Calculated properties

Zn4BeSSe4 (space group R3m, no. 160) was studied in r2SCAN (remark: without LO-TO splitting), where its top optical phonon equals 527 cm-1.